Y<sub>6</sub>C<sub>2</sub>O (C2/m) was studied in r2SCAN+rVV10, where its Y-4d N(E<sub>F</sub>) per eV per Y atom equals 0.73, its C-2p N(E<sub>F</sub>) per eV per C atom equals 0.080 and its O-2p N(E<sub>F</sub>) per eV per O atom equals 0.021.
Cu<sub>8</sub>Ga<sub>2</sub>Al (C2/m) was studied in r2SCAN, where its width of the photon-energy range with hyperbolic dispersion equals 0.00 eV and its ⟨ε<sub>2</sub>^inter⟩ (800–2500 nm) equals 25.
Within r2SCAN, La<sub>2</sub>ScZnO (P4/mmm) is found to have a La 5d electron count per atom (filled states) of 2.5, an occupied La 5d band centre relative to E<sub>F</sub> of -1.51 eV, a La 4f electron count per atom (filled states) of 0.1, an occupied La 4f band centre relative to E<sub>F</sub> of -1.76 eV, a Sc 3d electron count per atom (filled states) of 1.6 and an occupied Sc 3d band centre relative to E<sub>F</sub> of -1.92 eV.
RbKSb2S4 (C2) was studied in r2SCAN+rVV10, where its hole effective mass m<sub>h</sub>* at 2° to the [10−1] axis equals 0.73 mₑ, its hole effective mass along the b axis equals 1.1 mₑ and its hole effective mass m<sub>h</sub>* at 20° to the [101] axis equals 2.6 mₑ.
AgZn2Al (R3m) was studied in r2SCAN, where its nearest-neighbour spacing d(Zn–Zn) equals 2.66 Å, its d<sub>NN</sub>(Zn–Al) equals 2.72 Å and its d<sub>NN</sub>(Ag–Zn) equals 2.76 Å.
Within HSE06, ZrPdSb2 (P4/nmm) is found to have a computed band-gap energy of 0.00 eV.
The 119Sn Mössbauer spectrum of Y2Pt4SnGe3 (P-4m2) was studied in r2SCAN, where its Sn Mössbauer isomer shift with respect to CaSnO<sub>3</sub> or SnO<sub>2</sub> equals 1.64 mm/s, its electric quadrupole splitting at the tin nucleus equals 0.91 mm/s, its electric field gradient V<sub>zz</sub> at Sn equals -11.0 ×10²¹ V/m² and its asymmetry parameter η of the Sn EFG tensor equals 0.00.
Sr3Au4In4 (Immm) was studied in r2SCAN, where its unscreened free-carrier plasma energy ħω_p equals 3.92 eV, its minimum unscreened plasma energy over polarizations equals 3.53 eV, its energy of the lowest-lying plasmon equals 11.17 eV, its localized surface plasmon resonance quality factor −ε<sub>1</sub>/ε<sub>2</sub> at 633 nm equals 0.35, its fraction of incident sunlight absorbed by an opaque specimen equals 38 % and its daylight transmittance of a 10 nm film equals 32 %.
Within r2SCAN, Zr<sub>3</sub>Fe<sub>2</sub>Ga<sub>4</sub> (C2/m) (remark: metallic, and in good metals electrons carry most of the heat) is found to have a bulk modulus divided by modulus of rigidity of 1.85, a longitudinal sound velocity of 5.36 km s⁻¹, a speed of sound (transverse waves) of 3.01 km s⁻¹, a mean sound velocity v<sub>m</sub> of 3.35 km s⁻¹, a characteristic Debye temperature Θ of 387 K and a theoretical minimum κ<sub>L</sub> of 0.96 W/m-K.
Within HSE06, YbMnO<sub>4</sub> (I4<sub>1</sub>/amd) is found to have a computed band-gap energy of 2.40 eV.
SrFe<sub>2</sub>P<sub>2</sub> (I4/mmm) was studied in r2SCAN, where its Fe 3d electron count per atom (filled states) equals 6.8, its occupied Fe 3d band centre relative to E<sub>F</sub> equals -2.78 eV, its P 3p electron count per atom (filled states) equals 4.2 and its occupied P 3p band centre relative to E<sub>F</sub> equals -3.90 eV.
Within r2SCAN, NaZnSiO3(OH) (P2_12_12_1) is found to have an electric field gradient V<sub>zz</sub> at Na of 1.03 ×10²¹ V/m², an asymmetry parameter η of the Na EFG tensor of 0.63, a size of the Na NMR quadrupolar coupling C<sub>Q</sub> of 2.59 MHz, a maximum sodium nuclear quadrupole resonance (NQR) frequency of 1.37 MHz, an electric field gradient V<sub>zz</sub> at Zn of -3.07 ×10²¹ V/m² and an asymmetry parameter η of the Zn EFG tensor of 0.35.
Within r2SCAN+U, RbNi(CO<sub>3</sub>)<sub>2</sub> (C2/c) is found to have an average QTAIM charge of Rb of 0.89 e, an average QTAIM charge of Ni of 1.51 e, an average QTAIM charge of C of 2.40 e and an average QTAIM charge of O of -1.20 e.
Within r2SCAN, YPd (Cmcm) is found to have a shear modulus of 27.7 GPa, an elastic modulus (E) of 75.3 GPa, a Poisson's coefficient ν of 0.36, a theoretical density of 7.27 g/cc, a bulk modulus of 87.5 GPa and a universal elastic anisotropy index of 0.45.
bismuth orthoniobate (Cmc2<sub>1</sub>) was studied in r2SCAN shifted to the HSE06 gap, where its optical absorption edge at 1 μm⁻¹ (direct transitions only) equals 3.99 eV, its computed energy difference ΔE (absorption onset minus band gap) equals 0.36 eV, its optical absorption edge at 10 μm⁻¹ (direct transitions only) equals 4.38 eV, its direct contribution to the absorption coefficient at 589 nm equals 0.00 per μm and its maximum theoretical PV efficiency for a 0.5-micrometer-thick absorber (direct absorption only) equals 0.0 %.
CaMnCuAs2 (I-4m2) was studied in r2SCAN, where its free-carrier plasma frequency equals 3.51 eV, its rms band velocity at the Fermi level equals 6.61 ×10⁵ m/s, its ρ·λ equals 27.1 ×10⁻¹⁶ Ω m², its minimum unscreened plasma frequency equals 3.48 eV, its plasma frequency along the direction where it is highest equals 3.56 eV and its figure of merit ρλ along the optimal transport axis equals 27.0 ×10⁻¹⁶ Ω m².
KSrSmBr<sub>6</sub> (P-31c) was studied in r2SCAN+rVV10 (remark: 4f levels left out), where its energy above the ground-state hull equals 52 meV per atom and its theoretical density equals 3.72 g/cc.
Sc3HfBi4 (Cmmm) was studied in r2SCAN+rVV10, where its occupied Bi 6p band centre relative to E<sub>F</sub> equals -3.11 eV.
K<sub>2</sub>Tl<sub>2</sub>MnO<sub>6</sub> (C2/m) was studied in r2SCAN, where its electron effective mass along a equals 0.35 mₑ, its electron effective mass m<sub>e</sub>* along the b direction equals 0.44 mₑ and its out-of-plane (⊥ ab) electron effective mass m* equals 1.4 mₑ.
Within r2SCAN shifted to the HSE06 gap, Ga<sub>2</sub>SeS<sub>2</sub> (Imm2) is found to have a computed energy difference ΔE (absorption onset minus band gap) of 0.54 eV, an optical absorption edge at 10 μm⁻¹ (direct transitions only) of 3.94 eV, a direct contribution to the absorption coefficient at 589 nm of 0.83 per μm and a maximum theoretical PV efficiency for a 0.5-micrometer-thick absorber (direct absorption only) of 15.0 %.
Within r2SCAN, Ca<sub>8</sub>PtAg<sub>2</sub> (C2/m) is found to have a worst-axis resistivity scaling figure of merit ρ<sub>0</sub> × λ of 22.5 ×10⁻¹⁶ Ω m².
Within r2SCAN+rVV10 shifted to the HSE06 gap, CsKUS3 (C2/c) is found to have a refractive index at 589 nm for light polarized almost perpendicular to the bc plane of 1.93, a refractive index at 589 nm for light polarized along b of 2.06 and a principal index of refraction at λ = 589 nm with vibration direction 3° from c of 2.15.
Within r2SCAN+rVV10, PbBi<sub>2</sub>Te<sub>2</sub>Se<sub>2</sub> (R-3m) is found to have a computed band-gap energy of 0.57 eV.
Within r2SCAN+U shifted to the HSE06 gap, α-strontium manganese trioxide (P6<sub>3</sub>/mmc) is found to have an optical absorption edge at 1 μm⁻¹ (direct transitions only) of 3.81 eV, a computed energy difference ΔE (absorption onset minus band gap) of 0.30 eV, an optical absorption edge at 10 μm⁻¹ (direct transitions only) of 3.96 eV, a direct contribution to the absorption coefficient at 589 nm of 0.00 per μm and a maximum theoretical PV efficiency for a 0.5-micrometer-thick absorber (direct absorption only) of 0.3 %.